Simulation summary

| crystal | case | method | remark | H + F binding energy vs. free atoms, positive when bound, at fixed charge state +1 [eV] | H + F binding energy vs. free atoms, positive when bound, at fixed charge state 0 [eV] | E<sub>bind</sub> (positive = bound) referenced to single H and F atoms in vacuum, E<sub>F</sub> = E<sub>C</sub> of a-HfO<sub>2</sub> [eV] |
|---|---|---|---|---|---|---|
| O vacancy with added H and F near the interface of amorphous HfO<sub>2</sub> on amorphous SiO<sub>2</sub> | within non-crystalline HfO<sub>2</sub>, 0.3 Å from interface no. 1 | HSE06 | one site in one model; not checked against measurements | 6.95 | 8.01 | 9.62 |